Calculated properties

MoCl5 adsorbed on AlN(0001), with NH2 on three in four of the top Al atoms and NH3 on the rest, coverage 1.00 per nm², intact
functional: HSE06-D3//r²SCAN+rVV10
remark: not checked against measurements; the gap nearly closes, so it's sensitive to the cell and method; the slab has an unscreened polarization field; at best metastable, as a reacted form is lower in r2SCAN+rVV10
adsorption energy, negative when adsorption is favourable: -0.63 eV

methyl-functionalized amorphous SiO2 (model of SiOCH) with 2.8 Si-CH3/nm² and 1.4 OH/nm², reaction [C2H3O2]* + Ru(chd)(CO)3 → [C2H3O2]Ru(chd)(CO)2* + CO (Ru(chd)(CO)3 = tricarbonyl(1,3-cyclohexadiene)ruthenium) at a full inhibitor layer of acetic acid (bound by AcOH + OH* → C2H3O2* + H2O; 0.7 per nm²), 1.45 nm² surface unit cell
functional: HSE06-D3(BJ)//r²SCAN+rVV10
remark: not checked against measurements; an unconfirmed saddle; one patch of a glass that a learned potential made; the slab may have a lower form
energy of the transition state with respect to the separated reactants: 1.23 eV
activation barrier relative to the adsorbed state: 1.89 eV